Calculated properties

With rMS-RPBEl, we obtain for monoclinic Mg<sub>6</sub>Pd<sub>8</sub>SbAs [P2/m, No. 10] (remark: doubtful: it includes the strain energy of another functional's geometry) an energy of mixing ΔE<sub>mix</sub> (reference states: Mg<sub>3</sub>Pd<sub>4</sub>Sb and Mg<sub>3</sub>Pd<sub>4</sub>As, both in space group R-3m) of 1.364 meV per atom.